{"formula": "Sr+Ta co-substituted Hf0.5Zr0.5O2 with the tetragonal P42/nmc structure (cation-site fractions: 3.12% Sr, 6.25% Ta)", "case": "stress-free, Zr15Hf14Ta2SrO64 SQS supercell, one configuration", "xc": "HSE06 on r2SCAN+rVV10 geometries", "remark": "not checked against measurements; the tetragonal cell is distorted, and is tetragonal only on average", "highest occupied state relative to that of the ferroelectric Pca2_1 phase (anion alignment) [eV]": -0.08, "conduction-band offset relative to the polar Pca21 phase (anion-aligned) [eV]": -0.02}
{"formula": "Ge+Ti co-substituted Hf0.5Zr0.5O2 with the tetragonal P42/nmc structure (cation-site fractions: 3.12% Ge, 3.12% Ti)", "case": "stress-free, Hf15Zr15GeTiO64 SQS supercell, one configuration", "xc": "HSE06 on r2SCAN+rVV10 geometries", "remark": "not checked against measurements", "highest occupied state relative to that of the ferroelectric Pca2_1 phase (anion alignment) [eV]": -0.11, "conduction-band offset relative to the polar Pca21 phase (anion-aligned) [eV]": 0.32}
{"formula": "antipolar orthorhombic (Pbca) HfO2 with La on 6.25% of the cation sites and compensating vacancies on 1.56% of the O sites, with the dopants filling adjacent cation planes in turn, normal to the polar phase's b axis", "case": "stress-free, Hf30La2O63 cell", "xc": "HSE06 on r2SCAN+rVV10 geometries", "remark": "not checked against measurements", "highest occupied state relative to that of the ferroelectric Pca2_1 phase (anion alignment) [eV]": -0.03, "conduction-band offset relative to the polar Pca21 phase (anion-aligned) [eV]": 0.65}
{"formula": "monoclinic (P21/c) ZrO2 with Sr on 6.25% of the cation sites and Mo on 6.25% of the cation sites", "case": "stress-free, one quasi-random Zr28Sr2Mo2O64 cell", "xc": "HSE06 on r2SCAN+rVV10 geometries", "remark": "not checked against measurements", "highest occupied state relative to that of the ferroelectric Pca2_1 phase (anion alignment) [eV]": -0.01, "conduction-band offset relative to the polar Pca21 phase (anion-aligned) [eV]": -0.16}